monoclinic HfO2 [P21/c], vacancy of Hf next to a vacancy of O, in its lowest form at each charge by r2SCAN (remark: the supercell may bias an open shell's anisotropy; not checked against measurements) -> rate of change of the formation energy with equibiaxial tensile strain in (001), charge -3, Fermi level at the top of the valence band -133 meV/%, strain sensitivity of the charged-state formation energy at the VBM, q = -3, uniaxial tensile stress along [100], signed per unit tensile strain -161 meV/%
α-Al₂O₃, yttrium substituting for aluminum (Y_Al), in its lowest form at each charge by HSEsol (remark: the supercell may bias an open shell's anisotropy; not checked against measurements) -> rate of change of the formation energy with equibiaxial tensile strain in (001), charge +1, Fermi level at the top of the valence band -326 meV/%, lowest slope of formation energy vs. tensile strain among defect orientations, uniaxial stress along [100], charge +1, Fermi level at the valence band maximum -143 meV/%, strain coefficient of the formation energy (tension positive) for uniaxial loading along [100] with free lateral relaxation, most positive over orientations, charge +1, Fermi level at EV -90 meV/%